{"compound": "O₈Pb₂TeU", "space_group": "P2₁/c", "method": "DFT-PBEsol", "calculated E_gap [eV]": 1.82}
{"compound": "CoIrLa₆", "space_group": "R3̄", "system": "(101̄0) facet, 5.9 Å film", "method": "DFT-HSE06", "calculated E_gap [eV]": 0.00}
{"compound": "Zr3Au", "space_group": "P4/mmm", "system": "(110) surface, 9.0 Å film", "method": "HISS+SOC", "calculated E_gap [eV]": 0.00, "measured": "bulk Zr3Au (Pm-3n): band gap = 0 eV (a metal, no gap)"}
{"compound": "AuAg3", "space_group": "Cmcm", "method": "DFT-PBEsol", "calculated E_gap [eV]": 0.00}